We ran r2SCAN on Ca2Al2O5 (C2A) [Ima2, #46] and found that its static dielectric constant ε0 is 12.